Calculated properties

diamond cubic silicon, Se(Si)–S(Si) complex, charge +2, atom: S with 3 Si at 2.28 to 2.29 Å, part of the defect | r2SCAN ΔSCF (remark: such values missed their lab check, which had only other elements; one k-point can split like atoms by about 0.3 eV) | initial-state term of ΔE_B(S 2p) (reference: S on the Si site, defect charge 0) 0.13 eV